{"compound": "Rh4InSe8", "space_group": "F-43m", "method": "PBEsol+DMFT", "largest lasting moment of a d shell in the paramagnet [μB]": 0.062, "largest instantaneous moment of a d shell [μB]": 1.191}
{"compound": "Co5Pd", "space_group": "P-3m1", "system": "(10-10) surface, 8.8 Å thin film", "method": "LDA", "remark": "doubtful: it includes the strain energy of another functional's geometry", "surface energy [J/m²]": 2.8}
{"compound": "CuGaSiO4", "space_group": "I212121", "method": "rev-vdW-DF2", "calculated widest gap near the Fermi level [eV]": 0.509, "calculated gap between filled and empty levels [eV]": 0.509}
{"compound": "Y3Sc4InN8", "space_group": "P-4m2", "method": "rev-vdW-DF2", "calculated widest gap near the Fermi level [eV]": 0.330, "calculated gap between filled and empty levels [eV]": 0.330}
{"compound": "4H-SnS2", "space_group": "P63mc", "system": "Cd substituting for Sn, 1 in 18", "method": "r2SCAN+rVV10", "substitution energy [eV]": 2.2}
{"compound": "Mo2As3P", "space_group": "P1", "method": "r2SCAN", "calculated band gap [eV]": 0.0}
{"compound": "PtAg", "system": "(110) thin film, film thickness ~8 Å, {100}-oriented with respect to the parent cubic axes, Au in place of the outermost Ag", "method": "rev-vdW-DF2", "density of states within about 0.2 eV of the Fermi level [states/eV per atom]": 0.772}
{"compound": "Sn2SSe3", "space_group": "Pmn21", "system": "2D sheet, layer count 1", "method": "rev-vdW-DF2", "remark": "doubtful", "ionization potential [eV]": 6.2}
{"compound": "Ti4WCo3", "space_group": "P4/mmm", "method": "r2SCAN+rVV10", "formation energy [eV per atom]": -0.2}
{"compound": "ScNbO4", "space_group": "C2/c", "system": "(010) surface, 5.2 Å thin film", "method": "r2SCAN+D3(BJ)-ATM", "remark": "doubtful: the cells may differ in a second way, such as a distortion that only some of them made, so their differences needn't come from the stated change", "electron affinity [eV]": 2.9}
{"compound": "CuSn4", "space_group": "P4/nbm", "system": "(101) surface, 6.4 Å thin film", "method": "HSE06", "density of states within about 0.2 eV of the Fermi level [states/eV per atom]": 0.383}
{"compound": "Pt2S3Se", "system": "2D sheet", "method": "WC", "ionization potential [eV]": 6.0}
{"compound": "B4CO4", "system": "(110) thin film, approximately 12 Å thick, indexed in the ordered unit cell, with Se on the outermost O sites", "method": "HSE06", "calculated band gap [eV]": 2.5}
{"compound": "Sn3GeSi2", "space_group": "Cm", "system": "(010) surface, d_slab = 6.4 Å, hydrogen termination", "method": "PBEsol", "surface energy relative to the bulk and H2 molecules [J/m²]": 0.292}
{"compound": "ZrIr2In", "space_group": "I4/mmm", "system": "(100) surface, 4.3 Å thin film", "method": "PBEsol", "surface energy [J/m²]": 2.0}
{"compound": "YRh2Zn3", "space_group": "P6/mmm", "system": "Ag dopant on a Rh site, substitution level 1/12", "method": "HSE06", "density of states within about 0.4 eV of the Fermi level [states/eV per atom]": 0.408}
{"compound": "Ca2Ge3O8", "space_group": "C2/m", "system": "(110) surface, 15.4 Å thin film", "method": "HSE06", "electron affinity [eV]": 3.0}
{"compound": "Na2TaVSe4", "space_group": "P-6m2", "system": "(11-20) surface, 3.5 Å film", "method": "PBEsol", "largest spin moment on one atom [μB]": 1.869}
{"compound": "Mo3W5N8", "space_group": "C2/m", "method": "vdW-DF-cx", "calculated band gap [eV]": 0.0}
{"compound": "Hf2Zr2SiC2", "space_group": "Cmcm", "method": "vdW-DF3-opt2", "density of states within about 0.4 eV of the Fermi level [states/eV per atom]": 0.465, "energy of mixing from Zr4SiC2 and Hf4SiC2 in the Cmcm structure [meV/atom]": 18.89}
{"compound": "Sr2PbS3", "space_group": "C2/c", "method": "r2SCAN", "density [g/cm³]": 4.839, "mean distance to the nearest neighbour [Å]": 3.004, "lattice constant a [Å]": 7.389, "lattice constant b [Å]": 12.78, "lattice constant c [Å]": 7.381, "β of the conventional cell [°]": 109.5}
{"compound": "AgBC4P2N2", "space_group": "Cmm2", "method": "PBEsol+D3(BJ)", "remark": "doubtful: it includes the strain energy of another functional's geometry", "energy of mixing from AgBC4N4 and AgBC4P4 in the P-43m structure [meV/atom]": -35.35}
{"compound": "Sb2STe2", "system": "2D sheet", "method": "HSE06", "remark": "doubtful", "electron affinity [eV]": 4.4}
{"compound": "In2S", "space_group": "P31m", "system": "(10-10) surface, 22.8 Å thin film", "method": "LDA", "remark": "doubtful", "work function [eV]": 3.9}
{"compound": "CoNi2Cu", "space_group": "P4/mmm", "method": "LDA", "remark": "doubtful: it includes the strain energy of another functional's geometry", "formation energy [eV per atom]": 0.0}
{"compound": "Ca2Pd3AuSi4", "space_group": "P-4m2", "system": "In dopant on an Au site, substitution level 1/4", "method": "PBEsol", "density of states within about 0.4 eV of the Fermi level [states/eV per atom]": 0.446}
{"compound": "Zr3RuRh2", "space_group": "P4/mmm", "method": "r2SCAN", "lattice constant a [Å]": 3.260, "lattice constant c [Å]": 9.894}
{"compound": "SrY4Se5", "space_group": "R-3m", "system": "neutral Se monovacancy (site 1 of 3), 30-atom simulation cell", "method": "TM", "density of states within about 0.4 eV of the Fermi level [states/eV per atom]": 0.451}
{"compound": "Ti6IrGe2", "space_group": "P-62m", "method": "PBEsol", "density of states within about 0.4 eV of the Fermi level [states/eV per atom]": 1.012}
{"compound": "PtNi3", "space_group": "I4/mmm", "system": "(100) surface, 9.0 Å thin film", "method": "optB88-vdW", "net magnetic moment [μB per atom]": 0.6}
{"compound": "Au5Ag2", "space_group": "P-1", "method": "PBEsol", "density of states within about 0.4 eV of the Fermi level [states/eV per atom]": 0.282}
{"compound": "MgCd4Zn3O8", "space_group": "P3m1", "method": "PBEsol", "calculated gap between filled and empty levels [eV]": 0.000}